HfAuN(010) [Pmmn] (10.1 Å film) was studied in PBEsol (remark: doubtful), where its electronic DOS in a window of about ±0.2 eV centered on the Fermi energy equals 0.313 states/eV per atom. Within r²SCAN, Mg₂GaGe [P2₁/m] is found to have an electronic DOS in a window of about ±0.2 eV centered on the Fermi energy of 0.191 states/eV per atom. The (100) surface of LaIr2B2C [I4/mmm] (3.8 Å film) was studied in v2-sregTM (remark: doubtful), where its electronic DOS in a window of about ±0.2 eV centered on the Fermi energy equals 0.641 states/eV per atom. SrPt₂Zn₄(001) [P4₂/mnm] (10.3 Å film) was studied in HISS, where its electronic DOS in a window of about ±0.2 eV centered on the Fermi energy equals 0.228 states/eV per atom.